First-principles data

Calculations on intermetallic Mg3TiRh4 [R-3m] with BEEF-vdW (remark: doubtful: it includes the strain energy of another functional's geometry) yield a heat of formation of -0.66 eV per atom.
Calculations on SnGeS2SeTe [P1] with TM (remark: doubtful: it includes the strain energy of another functional's geometry) yield a heat of formation of -0.27 eV per atom.
Calculations on intermetallic LaAu2In [P6_3/mmc] with r2SCAN meta-GGA yield a heat of formation of -0.77 eV per atom.
Calculations on intermetallic SrPtZn [P-6m2] with r2SCAN+rVV10 yield a heat of formation of -0.73 eV per atom.
Calculations on MnGaGe (manganese gallium germanide) [I4/mmm] with HSE06 hybrid DFT (remark: doubtful: it includes the strain energy of another functional's geometry) yield a heat of formation of -0.02 eV per atom.
Calculations on Hf2WGa2 [P4/mbm] with DFT-LDA (remark: doubtful: it includes the strain energy of another functional's geometry) yield a heat of formation of -0.40 eV per atom.
With DFT (PBEsol), we obtain for LaSeO3F [P2_1/m] a heat of formation of -2.41 eV per atom.
With rev-vdW-DF2, we obtain for Pd8TeS [P-4] a heat of formation of -0.18 eV per atom.
With DFT (PBEsol), we obtain for Sc8AgAu3Hg2Al2 [Cm] a heat of formation of -0.59 eV per atom.
With vdW-DF-cx, we obtain for Ga2GeSe [I-42d] (remark: doubtful: it includes the strain energy of another functional's geometry) a heat of formation of -0.29 eV per atom.
Calculations on In2Ga2Se3S [Fmm2] with PET-OMat-S (machine-learned potential) yield a heat of formation of -0.51 eV per atom.
With DFT (PBEsol), we obtain for ScHfN (scandium hafnium nitride) [P3m1] a heat of formation of -1.33 eV per atom.